Within B3LYP-D4/C-PCM with no outer waters, MnCl(OH)(H2O)4⁺ (aq) (octahedron, 2S+1 = 5) is found to have a bond length from Mn to Cl of 2.278 Å, a bond length from Mn to hydroxide of 1.815 Å, a shortest bond length from Mn to water of 2.142 Å and a longest bond length from Mn to water of 2.149 Å.

Within B3LYP-D4/C-PCM with no outer waters, [MnCl4]2- in aqueous media (tetrahedral, sextet) is found to have a bond length from Mn to Cl of 2.403 Å.

Within B3LYP-D4/C-PCM with no outer waters, MnCl2(H2O)4⁺ (aq) (octahedron, 2S+1 = 5) is found to have a bond length from Mn to Cl of 2.241 Å, a shortest bond length from Mn to water of 2.133 Å and a longest bond length from Mn to water of 2.141 Å.